First-principles data

Crystal	Symmetry	System	Functional	Lowest optical phonon frequency at Γ (imaginary shown as negative) [cm^-1]
TiIrGa5	P4/mmm	-	PET-OMat-S (machine-learned potential)	89.48
N4 Sc3 Zr1	Pm-3m	-	PET-MAD-S 1.6 (machine-learned potential)	219.6
In5 Mn4 Ni1	P4/mmm	-	PET-OMat-S (machine-learned potential)	41.80
Pb2 Sr1 Te3	P-3m1	-	rVV10+SOC	31.97
CoNi2Ge4	C2/m	-	MACE-MPA-0 (machine-learned potential)	84.69
CdHgZn4O6	P3m1	-	MACE-MPA-0+D3(BJ) (machine-learned potential)	11.05
Y2ScBN4	Pmmm	-	PET-MAD-S 1.6 (machine-learned potential)	-650.4
C10H10Br4	P2_1/c	P = 2 GPa	MACE-MPA-0+D3(BJ) (machine-learned potential)	26.79
Sr2Se3	P-1	-	PBEsol	66.71
C3 Zr2	Cmcm	-	PBEsol	-456.1
In2TiFCl4	P4/mmm	-	SevenNet-l3i5 (machine-learned potential)	29.28
SrRhHgGa2	P4/mmm	-	vdW-DF3-opt2	21.31
ordered Cd0.25Hg0.5Zn0.25Te	P-4m2	-	PBEsol	24.07
Mg1 Zr7	Immm	-	MACE-MPA-0 (machine-learned potential)	41.32
Al1 C2 Nb1	P4/mmm	-	MACE-MPA-0 (machine-learned potential)	-167.5
Ag2 Ni1 Sn1	P4/nmm	-	BEEF-vdW	67.76
ordered Na0.5Li0.5VS2	P-3m1	-	rVV10	65.15
Co11 Hf9	I4/m	-	MACE-MPA-0 (machine-learned potential)	-42.44
Al1 In6 Sb7	R3	-	PBEsol	44.09
In1 Rh7	Fm-3m	-	PET-OMat-S (machine-learned potential)	93.57
Ni5CoCu4Bi2	Cm	-	MACE-MPA-0 (machine-learned potential)	61.76
Si5 Sn7	Pm	-	GFN1-xTB (tight binding)	-29.43
F8 I1 O2 Sb1	P2_1/c	P = 8 GPa	LDA	70.89
HfMnPd6	P4/mmm	-	PET-OMat-S (machine-learned potential)	97.52